Computed values

ωB97M-V/SMD//B3LYP-D4 run on solute Si(OH)3-SiH2SiH3 in liquid H2O, bond at the dash intact, prior to any attack finished: Wiberg index of the scissile Si–Si bond to the leaving group = 0.89, IAO net charge q(Si) of the central atom = 1.58 e, IAO atomic charge on the departing Si atom = 0.10 e, highest occupied orbital eigenvalue εH = -9.724 eV, LUMO energy level (E_LUMO, potentially a diffuse state) = 0.733 eV
ωB97M-V/SMD//B3LYP-D4 run on first transition state in the aqueous cleavage of the Si-Si bond of Si(SiH3)2F-SiH3 (a cluster model of silicon) by OH⁻ with N(CH3)4⁺, 3 further explicit waters, etchant at 1 mol/L, its parts already together, associative path; at this point: Si-O forms and H transfer (remark: a structure keeps a stray imaginary mode) finished: Wiberg index of the scissile Si–Si bond to the leaving group = 0.97, IAO net charge q(Si) of the central atom = 0.55 e, IAO atomic charge on the departing Si atom = 0.38 e, Wiberg bond order of the Si–O bond being formed = 0.20
ωB97M-V/SMD//B3LYP-D4 run on first intermediate in the aqueous cleavage of the Si-Si bond of SiH(OH)2-SiH3 (a cluster model of silicon) by NH2O⁻, 3 further explicit waters, etchant at 1 mol/L, associative path; at this point: adduct finished: Wiberg index of the scissile Si–Si bond to the leaving group = 0.88, IAO net charge q(Si) of the central atom = 1.24 e, IAO atomic charge on the departing Si atom = 0.25 e
ωB97M-V/SMD//B3LYP-D4 run on first intermediate in the aqueous cleavage of the Si-Si bond of SiHF2-SiH3 (a cluster model of silicon) by HF2⁻ with NH4⁺, 3 further explicit waters, etchant at 1 mol/L, its parts already together, associative path; at this point: adduct finished: Wiberg index of the scissile Si–Si bond to the leaving group = 0.92, IAO net charge q(Si) of the central atom = 1.34 e, IAO atomic charge on the departing Si atom = 0.28 e
ωB97M-V/SMD//B3LYP-D4 run on initial transition state for cleaving the Si-Si bond of Si(SiH3)(OH)2-SiH3 (cluster model of Si) with aqueous HF2⁻, 1 further explicit water, etchant at 1 mol/L, associative path; at this point: Si-F forms (remark: the vibrations don't confirm a saddle) finished: Wiberg index of the scissile Si–Si bond to the leaving group = 0.93, IAO net charge q(Si) of the central atom = 1.11 e, IAO atomic charge on the departing Si atom = 0.34 e, Wiberg bond order of the Si–F bond being formed = 0.16
ωB97M-V/SMD//B3LYP-D4 run on first transition state in the aqueous cleavage of the Si-Si bond of SiHF-Si on an edge of a ten-atom cage cut from silicon and capped with H, as on a (100) face (a cluster model of silicon) by water (helped by NH3), 3 further explicit waters, etchant at 1 mol/L, associative path; at this point: Si-O forms and H transfer finished: Wiberg index of the scissile Si–Si bond to the leaving group = 0.94, IAO net charge q(Si) of the central atom = 0.78 e, IAO atomic charge on the departing Si atom = 0.01 e, Wiberg bond order of the Si–O bond being formed = 0.38
ωB97M-V/SMD//B3LYP-D4 run on TS1 along the water-only, solution-phase Si-Si bond-cleavage path of SiF3-Si(OH)3, a Si cluster model, 3 further explicit waters, in pure water, associative path; at this point: Si-O forms and 2 H transfers finished: Wiberg index of the scissile Si–Si bond to the leaving group = 0.80, IAO net charge q(Si) of the central atom = 1.60 e, IAO atomic charge on the departing Si atom = 1.42 e, Wiberg bond order of the Si–O bond being formed = 0.54
ωB97M-V/SMD//B3LYP-D4 run on transition state 2 in the aqueous-phase scission of the Si-Si bond of Si(SiH3)(OH)2-SiH3, a cluster model of Si, by the HF2⁻ anion, no further explicit waters, etchant at 1 mol/L, associative path; at this point: Si-Si breaks and 2 H transfers finished: Wiberg index of the scissile Si–Si bond to the leaving group = 0.12, IAO net charge q(Si) of the central atom = 1.56 e, IAO atomic charge on the departing Si atom = -0.29 e
ωB97M-V/SMD//B3LYP-D4 run on first transition state in the aqueous oxidation of the Si-Si bond of Si(OH)3-SiH2PH2 (a cluster model of phosphorus-doped silicon) by HO2⁻, 3 further explicit waters, etchant at 1 mol/L, multistep oxidation; at this point: Si-O forms finished: Wiberg index of the scissile Si–Si bond to the leaving group = 0.87, IAO net charge q(Si) of the central atom = 1.53 e, IAO atomic charge on the departing Si atom = 0.29 e, Wiberg bond order of the Si–O bond being formed = 0.18
ωB97M-V/SMD//B3LYP-D4 run on transition state 2 in the aqueous-phase scission of the Si-Si bond of Si(SiH3)F2-SiH3, a cluster model of Si, by the OH⁻ anion, 1 further explicit water, etchant at 1 mol/L, associative path; at this point: Si-Si breaks and H transfer finished: Wiberg index of the scissile Si–Si bond to the leaving group = 0.14, IAO net charge q(Si) of the central atom = 1.59 e, IAO atomic charge on the departing Si atom = -0.28 e
ωB97M-V/SMD//B3LYP-D4 run on the intermediate in the aqueous cleavage of the Si-Si bond of SiH2F-SiH3 (a cluster model of silicon) by HF with H3O⁺, 3 further explicit waters, etchant at 1 mol/L, its parts already together, associative path; at this point: adduct finished: Wiberg index of the scissile Si–Si bond to the leaving group = 0.96, IAO net charge q(Si) of the central atom = 0.92 e, IAO atomic charge on the departing Si atom = 0.33 e
ωB97M-V/SMD//B3LYP-D4 run on the intermediate in the aqueous oxidation of the Si-Si bond of SiF3-SiH2CH3 (a cluster model of carbon-doped silicon) by H2O2, 3 further explicit waters, etchant at 1 mol/L, multistep oxidation; at this point: adduct finished: Wiberg index of the scissile Si–Si bond to the leaving group = 0.86, IAO net charge q(Si) of the central atom = 1.63 e, IAO atomic charge on the departing Si atom = 0.52 e, WBI of the newly formed Si–O bond = 0.50
ωB97M-V/SMD//B3LYP-D4 run on first intermediate in the aqueous cleavage of the Si-Si bond of SiF3-SiF3 (a cluster model of silicon) by water, 3 further explicit waters, in pure water, associative path; at this point: adduct finished: Wiberg index of the scissile Si–Si bond to the leaving group = 0.77, IAO net charge q(Si) of the central atom = 1.61 e, IAO atomic charge on the departing Si atom = 1.52 e
ωB97M-V/SMD//B3LYP-D4 run on the first intermediate in the aqueous cleavage of the Si-Si bond of SiF3-SiH2OH (a cluster model of silicon) by HF2⁻, 3 further explicit waters, etchant at 1 mol/L, associative path; at this point: adduct finished: Wiberg index of the scissile Si–Si bond to the leaving group = 0.86, IAO net charge q(Si) of the central atom = 1.65 e, IAO atomic charge on the departing Si atom = 0.73 e
ωB97M-V/SMD//B3LYP-D4 run on second intermediate in the aqueous cleavage of the Si-Si bond of SiF3-SiH2PH2 (a cluster model of phosphorus-doped silicon) by F⁻, 3 further explicit waters, etchant at 1 mol/L, associative path; at this point: adduct finished: Wiberg index of the scissile Si–Si bond to the leaving group = 0.81, IAO net charge q(Si) of the central atom = 1.70 e, IAO atomic charge on the departing Si atom = 0.21 e, WBI of the newly formed Si–O bond = 0.34
ωB97M-V/SMD//B3LYP-D4 run on the first intermediate in the aqueous cleavage of the Si-Si bond of SiH2-SiH2 in the ring SiH2(SiH2)5 (a cluster model of amorphous silicon) by HF2⁻, 3 further explicit waters, etchant at 1 mol/L, associative path; at this point: adduct finished: Wiberg index of the scissile Si–Si bond to the leaving group = 0.80, IAO net charge q(Si) of the central atom = 0.53 e, IAO atomic charge on the departing Si atom = 0.05 e, WBI of the newly formed Si–F bond = 0.28